Calculated properties

Crystal	Space group	Case	Theory	Remark	Result
5-layer stack of MoS2 in AbA CaC AbA BaB AbA stacking	-	sites lettered from the bottom, anions in capitals	HSE06 on r2SCAN+rVV10 geometries	not checked against measurements	valence band maximum at the Γ point with respect to the top-surface vacuum level -5.775 eV; fraction of the VBM probability density in layer 1 from the bottom 5 %; fraction of the VBM probability density in layer 2 from the bottom 24 %; fraction of the VBM probability density in layer 3 from the bottom 39 %; fraction of the VBM probability density in layer 4 from the bottom 26 %; fraction of the VBM probability density in layer 5 from the bottom 6 %
OH-terminated amorphous Al2O3 (7.2 OH nm⁻²)	-	surface O atom (bonded to H and 2 Al; donating an H bond to O; 2.5 Å below the adsorbate-free surface's top heavy atom) beside intact adsorbed Al(NMe2)3, coverage 0.90 per nm²	HSE06 ΔSCF on r2SCAN+rVV10 geometries	its lab check passed, but had no case like this; one small patch, and a learned potential made the glass; the surface is metastable, as it has a lower form; at best metastable, as a reacted form is lower; a bond of the surface opens	O 1s core-electron binding energy (CEBE) from the adsorbate-free substrate's vacuum level on a scale anchored to one measured line 538.03 eV; ΔBE(O 1s) vs. the substrate peak 2.04 eV
an O vacancy with added S near the interface of amorphous Al2O3 on amorphous InGa3Zn2O8	-	0.3 Å into the amorphous InGa3Zn2O8 from interface 1	hybrid DFT (HSE06)	one site in one model; shallow levels aren't counted; includes a wider rearrangement of the stack	most stable defect charge state with the Fermi energy at the amorphous InGa3Zn2O8 valence-band edge 4 e; q at EF = E_CBM of amorphous InGa3Zn2O8 0.00 e
dissociation of adsorbed AlH2Cl into adsorbed AlH2 and Cl on Ru(0001)	-	-	RPBE//rev-vdW-DF2	this method puts whole depositions too far uphill	reaction energy with each species adsorbed separately 0.63 eV
Ni	Fm-3m	atomic sulfur adsorbed on the (111) surface, unreconstructed, with the B step (close-packed, with a triangular microfacet), on the vicinal (332) surface with terraces 11.3 Å wide, one S per 7.3 Å of step	RPBE on rescaled PBEsol geometries	not checked against measurements	step-edge binding energy Eb (most favourable terrace site to most favourable step site, positive for attraction to the step) 0.24 eV; change in step energy per unit length on moving S from the terrace to the step -32 meV/Å; log₁₀(θ_step/θ_terrace) for the most favorable step and terrace sites in the dilute Boltzmann limit at 25 °C 4.0; log₁₀(θ_step/θ_terrace) for the most favorable step and terrace sites in the dilute Boltzmann limit at 200 °C 2.5; log₁₀(θ_step/θ_terrace) for the most favorable step and terrace sites in the dilute Boltzmann limit at 400 °C 1.8
InGaZnO4 in the amorphous phase	-	Zn atom (bonded to 4 O; to 5 O without the defect; 2.32 Å from the defect) at an O vacancy (charge +2; the missing O was bonded to 1 Ga and 3 Zn; nearest metals Zn at 2.1 Å, Zn at 2.1 Å, Ga at 2.1 Å, Zn at 2.3 Å and Ga at 3.1 Å)	DFT (r2SCAN)	not checked against measurements; a learned potential made the glass; without the cell's charged background, about 0.2 eV higher per unit of positive charge; with the core hole its sign may differ	ΔEB(Zn 1s, initial state) with respect to the pristine-film Zn average 0.05 eV; Zn 1s binding energy shift in the initial-state approximation, relative to the same atom without the defect 0.04 eV
initially bare RuAl(110), after adsorbing 12.0 I per nm²	-	reaction I(g) → I(surface), 1.00 nm² cell	r2SCAN+rVV10	this method missed its lab check; a rebuilt layer, which a real surface needn't reach; r2SCAN+rVV10's magnetism here may be an artefact	average reaction energy from zero to this coverage -2.39 eV
rocksalt-structured MgO/CaO superlattice with (110) interfaces	-	2 and 2 cation planes in turn, stress-free, space group Pmmn, pseudocubic axes a ≤ b	DFT-PBEsol	the same calculation in r2SCAN+rVV10 missed its lab check	soft-mode frequency ωs in the a direction 260 cm-1; b-axis soft-mode frequency 260 cm-1; soft-mode frequency along the c axis 125 cm-1; ratio of the soft-mode dielectric strength to the ionic permittivity along a 0.34; b-axis soft-mode contribution normalized to the b-axis ionic dielectric constant 0.34; fraction of the c-axis ionic permittivity due to the soft mode 0.92
bare (001) surface of C54-TiSi2	-	surface Ti atom (bonded to 7 Si, and to O and C of the adsorbate; level with the adsorbate-free surface's top heavy atom; one of 2 alike) beside intact adsorbed W(CO)6, coverage 0.64 per nm²	r2SCAN ΔSCF on r2SCAN+rVV10 geometries	its lab check passed, but had no case like this; the thin slab distorts; the surface is metastable, as it has a lower form; its calibration, in a metal, may not carry over; at best metastable, as a reacted form is lower	Ti 2p3/2 BE (vs. EF, one-point calibration to experiment) 454.02 eV
AlCTi2	P63/mmc	V_Al–O complex, O next to 3 Ti	DFT (r2SCAN)	-	closest O-Ti contact 1.97 Å; distance from O to the nearest ideal Al lattice site (vacant) 1.17 Å
[Ni(C3H4N2)(OH)(H2O)4]⁺(aq)	-	octahedral, triplet, ligand bound by 1 ring N, protonated at ring N; ligand, in any protonation state: pyrazole	B3LYP-D4/C-PCM with no outer waters	-	max. harmonic vib. freq. 3831 cm-1
amorphous Ga2O3	-	Ga atom (bonded to 4 O; 3.90 Å from the defect) at an O vacancy holding one H (charge -1; as H on metal; the missing O was bonded to 3 Ga; nearest metals Ga at 1.6 Å, Ga at 1.6 Å, Ga at 2.1 Å, Ga at 3.3 Å and Ga at 3.4 Å)	LAK on r2SCAN geometries	such values missed their lab check; a learned potential made the glass; metals trap two of the electrons, and in HSE06 such forms are almost never as stable as charge +1	quadrupole interaction constant C_Q of the ⁷¹Ga nucleus 33.9 MHz
gas-phase ion-pair formation e⁻ + Ru(CO)3(NMe3) → Ru(CO)2(NMe3)⁻ + CO⁺ + e⁻	-	-	PBE0-D3(BJ)//ωB97X-D3(BJ)	not checked against measurements	thermochemical threshold at 0 K 15.20 eV
gas-phase reaction SnCl3(NEt2) → SnHCl3 + EtN=CHMe	-	-	transition-state theory on PBE0-D3(BJ)	not checked against measurements	common logarithm of the unimolecular rate coefficient in the high-pressure limit (s⁻¹), 200 °C -10.8; common logarithm of the unimolecular rate coefficient in the high-pressure limit (s⁻¹), 300 °C -6.6; common logarithm of the unimolecular rate coefficient in the high-pressure limit (s⁻¹), 400 °C -3.6
gas-phase reaction Ti(iBu)(NMe2)3 → Ti(NMe2)3 + iBu	-	-	PBE0-D3(BJ)	-	d(Ti-C) to the leaving ligand in the reactant 2.118 Å; total WMBO to the leaving ligand 0.76; reciprocal of the compliance constant of the bond that breaks 168 N/m; net Bader charge on the leaving group in the reactant -0.54 e; unrelaxed electronic dissociation energy 317 kJ mol⁻¹
gaseous CHBr3	-	name: tribromomethane	CCSD(T)//ωB97X-D3(BJ)	-	ionization energy without geometry relaxation 10.41 eV
InAs (F-43m) with Si replacing 3.7% of the As atoms (6.6×10²⁰ cm⁻³)	-	periodic array of neutral dopants, at the undoped r2SCAN+rVV10 lattice, no spin-orbit coupling	LAK on r2SCAN geometries	the same calculation in HSE06 missed its lab check	calculated change in the gap between the host-like VBM and CBM on doping -0.022 eV
Pt(MeCp)Me3 adsorbed on bare Si0.5Ge0.5(100), with buckled dimers (p(2×2))	-	coverage 0.82 per nm², intact	r2SCAN+rVV10	partly dissociated, with a bond stretched by over 18%; one random arrangement of the alloy; at best metastable, as a reacted form is lower in r2SCAN+rVV10	surface preparation energy (distortion to the adsorption geometry) 0.63 eV; energy cost of distorting the adsorbate from its free geometry to its adsorbed geometry 3.09 eV; interaction energy (E_int) of the distorted fragments, adsorbate and surface -5.66 eV; nonlocal correlation contribution to the adsorption energy (dispersion) -0.59 eV
the intermediate in the aqueous cleavage of the Si-C bond of Si(OSiH3)2(OH)-CH3 (a cluster model of a low-k organosilicate) by OH⁻	-	3 further explicit waters, etchant at 1 mol/L, associative path; at this point: adduct	ωB97M-V/SMD//B3LYP-D4	-	Wiberg bond order between the central Si and the leaving C 0.76; IAO charge on the central Si atom 1.75 e; IAO charge on the leaving C -0.92 e
first transition state in the aqueous cleavage of the Si-O bond of Si(OH)2-O in the ring Si(OH)2O(SiH2O)4 (a cluster model of SiO2) by HF	-	3 further explicit waters, etchant at 1 mol/L, associative path; at this point: Si-F forms and H transfer	B3LYP-D4/C-PCM	-	interatomic distance r(Si-O) for the bond to the departing group 1.675 Å; magnitude of the unstable-mode frequency 163 cm-1; Si-F distance (forming bond) 2.189 Å; ∠(incoming group···central atom–leaving group) 177 °
amorphous WO3, OH coverage 4.1 nm⁻² (native WOx model)	-	pyridine adsorbed, 1.46 nm² cell	r2SCAN+rVV10	not checked against measurements; one patch of a glass that a learned potential made	E_ads of the molecule (negative = bound) -1.22 eV
monoclinic (P21/c) Hf0.5Zr0.5O2 with Ce on 6.25% of the cation sites	-	clamped to the polar phase's (001) plane at -1% biaxial strain, in its own lowest orientation, one quasi-random Hf15Zr15Ce2O64 cell	DFT (LDA)	not checked against measurements	mean static relative permittivity at constant strain 18.8; static εzz at fixed strain, z along the film normal, the long axis along z and the twofold axis normal to z 16.0; orientationally averaged ε∞ 5.32; ε_min^S (static, smallest principal value) 15.7; second-largest principal static permittivity at constant strain 19.6; maximum principal value of the clamped static dielectric tensor (constant strain) 21.0
Si-N hydrolysis in Si(OH)3-N(SiH3)2 (SiN cluster model, aqueous, F⁻-assisted)	-	3 further explicit waters, etchant at 1 mol/L, direct path with no adduct	ωB97M-V/SMD//B3LYP-D4	this method missed its lab check	ΔGRC relative to isolated reactants (T = 25 °C) 5.2 kJ mol⁻¹; relative free energy of the TS (Si-O formation, Si-N cleavage and H transfer, separated reactants = 0, 25 °C) 95.7 kJ mol⁻¹; Gibbs free energy change from the separated reactants to the product complex at 25 °C -21.5 kJ mol⁻¹
splitting of a free MoF3Cl3 molecule into neutral MoF2Cl3 and F fragments	-	-	r2SCAN-D4//ωB97X-D3(BJ)	not checked against measurements	bond dissociation energy D_0 3.47 eV
O on Se's site in free-standing monolayer PdSe2 (pentagonal)	-	-	rev-vdW-DF2	such values missed their lab check	acceptor level (0/-) above Ev 1.64 eV; acceptor level (0/-) below Ec -0.25 eV; (0/-1) charge transition level relative to the vacuum level -3.96 eV
gas-phase reaction AlMe2(OiPr) + HF → AlMeF(OiPr) + CH4	-	-	ωB97M-V//PBE0-D3(BJ)	not checked against measurements; the reactants first form a complex; the barrier from the reactants' complex may be much higher	single-step enthalpy barrier at 298 K from separated reactants -20.2 kJ mol⁻¹; activation Gibbs energy ΔG‡ at 298 K and 1 bar for a single step, with separated reactants as the zero of energy 24 kJ mol⁻¹; activation Gibbs energy ΔG‡ at 500 K and 1 bar for a single step, with separated reactants as the zero of energy 54 kJ mol⁻¹; activation Gibbs energy ΔG‡ at 700 K and 1 bar for a single step, with separated reactants as the zero of energy 84 kJ mol⁻¹
Ti(CH3CH(CH3)O)(NH3)* → Ti(NH3)* + CH3CH(CH3)O* on the N/Ti-terminated TiN(100) surface	-	-	harmonic transition-state theory on optB88-vdW//rev-vdW-DF2	the same calculation in rev-vdW-DF2 missed its lab check on barriers	log10 kf(200 °C) in s⁻¹ -0.7; log10 kf(300 °C) in s⁻¹ 1.9; log10 kf(400 °C) in s⁻¹ 3.7
3C-CSi	-	substitutional nickel on the silicon site (NiSi), net spin 2 μB at charge 0 and 3 μB at charge -1	DFT (r2SCAN)	this method missed its lab check	acceptor level (0/-) above Ev 0.85 eV; acceptor level (0/-) below Ec 0.87 eV
the second transition state in the aqueous cleavage of the Si-O bond of Si(CH2NH2)(OH)2-OSiH3 (a cluster model of a low-k film or a silane's monolayer) by HF2⁻	-	3 further explicit waters, etchant at 1 mol/L, associative path; at this point: Si-O breaks	ωB97M-V/SMD//B3LYP-D4	-	Wiberg bond order between the central Si and the leaving O 0.20; IAO charge on the central Si atom 1.85 e; IAO charge on the leaving O -1.06 e
the reaction CCHCHC* → CHCHC* + C* on Rh(111)	-	-	harmonic transition-state theory on r2SCAN+rVV10//rev-vdW-DF2	the same calculation in rev-vdW-DF2 missed its lab check on barriers; the slab's lower magnetic state isn't used	log10 kf(200 °C) in s⁻¹ -2.8; log10 kf(300 °C) in s⁻¹ 0.0; log10 kf(400 °C) in s⁻¹ 1.9; log10(k_rev/s⁻¹) at 300 °C, per site at unit coverages 2.8
the reaction PH3* → PH2* + H* on Co/Si-terminated CoSi(100)	-	-	rev-vdW-DF2	this method missed its lab check; the saddle is mainly another motion than the bond's breaking	intrinsic activation energy of the surface step, from the adsorbed reactant 0.84 eV; saddle-point energy with respect to the gaseous reactant -0.82 eV
CF4 adsorbed on Mo(110)	-	-	detailed balance with unit sticking on r2SCAN+rVV10//rev-vdW-DF2	the same calculation in rev-vdW-DF2 missed its lab check on binding energies	lg(k_des/s⁻¹) at T = 200 °C 12.9; lg(k_des/s⁻¹) at T = 300 °C 13.1; lg(k_des/s⁻¹) at T = 400 °C 13.2